[r2SCAN+rVV10] unsupported 6-cation-layer (001) slab cleaved from ferroelectric o-ZrO2 (Pca21), polar axis c, with 1 × (O added as a peroxide) on each face per 27 Å² cell, faces named by its polarization as cut (remark: not checked against measurements; the film left that phase as it relaxed, and what it became depends on the search): excess stress per face along the cell's 5.06 Å edge (positive if tensile) = 0.66 N/m, excess stress per face perpendicular to the cell's 5.06 Å edge (positive if tensile) = 6.03 N/m, magnitude of the shear excess stress per face along the cell's 5.06 Å edge = 4.98 N/m